DFT (r2SCAN) run on amorphous phase of InGaZnO4 (3 K/ps quench), In atom (bonded to 6 O; 3.35 Å from the defect) at an O vacancy holding two H (charge 0; as two H on metals; the missing O was bonded to 2 In, 1 Ga and 1 Zn; nearest metals Ga at 1.7 Å, Zn at 2.0 Å, In at 2.2 Å, In at 2.6 Å and Zn at 3.3 Å) (remark: not checked against measurements; a learned potential made the glass; with the core hole its sign may differ) finished: initial-state In 1s binding-energy shift (relative to its element's mean in the defect-free film) = -0.10 eV, initial-state In 1s binding-energy shift (relative to the same atom without the defect) = 0.07 eV